compound	symmetry	method	result
ordered Hf0.75Zr0.25	P63/mmc, #194	r²SCAN	mean Bader basin volume (Hf) 23.6 Å³; mean Bader basin volume (Zr) 19.8 Å³
Mn13Si3	P4mm	r²SCAN	mean Bader basin volume (Mn) 11.9 Å³; mean Bader basin volume (Si) 15.3 Å³
La2Pd4AlSn	P-3m1, #164	r²SCAN	mean Bader basin volume (La) 21.9 Å³; mean Bader basin volume (Pd) 23.1 Å³; mean Bader basin volume (Al) 13.2 Å³; mean Bader basin volume (Sn) 22.9 Å³
Fr2KMnF6	I4/mmm	r2SCAN+U	mean Bader basin volume (Fr) 36.9 Å³; mean Bader basin volume (K) 18.4 Å³; mean Bader basin volume (Mn) 7.5 Å³; mean Bader basin volume (F) 15.2 Å³
Rb2NaLaBr6	P21/c, #14	r2SCAN+rVV10	mean Bader basin volume (Rb) 29.3 Å³; mean Bader basin volume (Na) 9.4 Å³; mean Bader basin volume (La) 21.4 Å³; mean Bader basin volume (Br) 43.7 Å³
Ca6SnGe2	Immm, #71	r²SCAN	mean Bader basin volume (Ca) 17.8 Å³; mean Bader basin volume (Sn) 61.9 Å³; mean Bader basin volume (Ge) 42.3 Å³
Ba3Ca3As4P2	P-62m, #189	r2SCAN+rVV10	mean Bader basin volume (Ba) 28.3 Å³; mean Bader basin volume (Ca) 16.2 Å³; mean Bader basin volume (As) 38.3 Å³; mean Bader basin volume (P) 38.1 Å³
NaLiCa2Cl6	R3	r2SCAN+rVV10	mean Bader basin volume (Na) 8.9 Å³; mean Bader basin volume (Li) 3.8 Å³; mean Bader basin volume (Ca) 13.2 Å³; mean Bader basin volume (Cl) 33.7 Å³
Ni5Ag3	Cmmm, #65	r²SCAN	mean Bader basin volume (Ni) 11.8 Å³; mean Bader basin volume (Ag) 15.0 Å³
UGeO4	I41/a	r2SCAN+U	mean Bader basin volume (U) 15.8 Å³; mean Bader basin volume (Ge) 7.2 Å³; mean Bader basin volume (O) 12.6 Å³
NiCu6Au5	Cmmm, #65	r²SCAN	mean Bader basin volume (Ni) 11.8 Å³; mean Bader basin volume (Cu) 11.1 Å³; mean Bader basin volume (Au) 17.8 Å³
K3GdAs2S8	C2/c, #15	r2SCAN+rVV10	mean Bader basin volume (K) 21.5 Å³; mean Bader basin volume (Gd) 16.7 Å³; mean Bader basin volume (As) 13.9 Å³; mean Bader basin volume (S) 32.5 Å³
LaNd5N6	C2/m, #12	r²SCAN	mean Bader basin volume (La) 19.3 Å³; mean Bader basin volume (Nd) 17.8 Å³; mean Bader basin volume (N) 16.7 Å³
K2NaScBi2	Ibam, #72	r2SCAN+rVV10	mean Bader basin volume (K) 26.0 Å³; mean Bader basin volume (Na) 11.0 Å³; mean Bader basin volume (Sc) 14.7 Å³; mean Bader basin volume (Bi) 68.4 Å³
Ca3SiN	Pm-3m, #221	r²SCAN	mean Bader basin volume (Ca) 14.4 Å³; mean Bader basin volume (Si) 47.4 Å³; mean Bader basin volume (N) 19.2 Å³
Sr2RhZn3Ge4	P-4m2, #115	r²SCAN	mean Bader basin volume (Sr) 18.6 Å³; mean Bader basin volume (Rh) 21.8 Å³; mean Bader basin volume (Zn) 16.6 Å³; mean Bader basin volume (Ge) 22.5 Å³
ScCu2Al2	I4/mmm	r²SCAN	mean Bader basin volume (Sc) 12.3 Å³; mean Bader basin volume (Cu) 23.0 Å³; mean Bader basin volume (Al) 10.6 Å³
Ti4FeRu5	P4/mmm, #123	r²SCAN	mean Bader basin volume (Ti) 9.1 Å³; mean Bader basin volume (Fe) 10.8 Å³; mean Bader basin volume (Ru) 19.0 Å³
TbCd2	P6/mmm	r²SCAN	mean Bader basin volume (Tb) 19.9 Å³; mean Bader basin volume (Cd) 26.4 Å³
Cs2ZnPo2	Ibam, #72	r2SCAN+rVV10	mean Bader basin volume (Cs) 43.1 Å³; mean Bader basin volume (Zn) 17.6 Å³; mean Bader basin volume (Po) 58.1 Å³
Ni14RuGa	Amm2	r²SCAN	mean Bader basin volume (Ni) 10.8 Å³; mean Bader basin volume (Ru) 14.1 Å³; mean Bader basin volume (Ga) 10.6 Å³
Mg3MnN4	Pmn21	r²SCAN	mean Bader basin volume (Mg) 5.3 Å³; mean Bader basin volume (Mn) 7.8 Å³; mean Bader basin volume (N) 18.0 Å³
SrCuZn2	R-3m, #166	r²SCAN	mean Bader basin volume (Sr) 22.2 Å³; mean Bader basin volume (Cu) 21.6 Å³; mean Bader basin volume (Zn) 21.3 Å³
AgSn2(PO4)3	R-3	r²SCAN	mean Bader basin volume (Ag) 21.4 Å³; mean Bader basin volume (Sn) 9.4 Å³; mean Bader basin volume (P) 2.7 Å³; mean Bader basin volume (O) 15.7 Å³
Pd6AgAu	P4/mmm, #123	r²SCAN	mean Bader basin volume (Pd) 15.3 Å³; mean Bader basin volume (Ag) 14.8 Å³; mean Bader basin volume (Au) 17.1 Å³
TlSbO3	P-31c, #163	r2SCAN+rVV10	mean Bader basin volume (Tl) 30.3 Å³; mean Bader basin volume (Sb) 9.2 Å³; mean Bader basin volume (O) 15.0 Å³
Sr2Mg2Zn3	C2/m, #12	r²SCAN	mean Bader basin volume (Sr) 21.5 Å³; mean Bader basin volume (Mg) 12.0 Å³; mean Bader basin volume (Zn) 36.6 Å³
YAu3In	Pmmn, #59	r²SCAN	mean Bader basin volume (Y) 15.4 Å³; mean Bader basin volume (Au) 23.4 Å³; mean Bader basin volume (In) 19.8 Å³
RbRhAs	P4/nmm	r2SCAN+rVV10	mean Bader basin volume (Rb) 43.6 Å³; mean Bader basin volume (Rh) 18.4 Å³; mean Bader basin volume (As) 26.8 Å³
Tl5Ca3Cl12	P-62m, #189	r2SCAN+rVV10	mean Bader basin volume (Tl) 28.2 Å³; mean Bader basin volume (Ca) 13.1 Å³; mean Bader basin volume (Cl) 31.1 Å³
VB4O7	Cmcm, #63	r2SCAN+U	mean Bader basin volume (V) 10.4 Å³; mean Bader basin volume (B) 1.2 Å³; mean Bader basin volume (O) 11.1 Å³
V6Rh12Zn	R-3, #148	r²SCAN	mean Bader basin volume (V) 9.5 Å³; mean Bader basin volume (Rh) 15.8 Å³; mean Bader basin volume (Zn) 11.2 Å³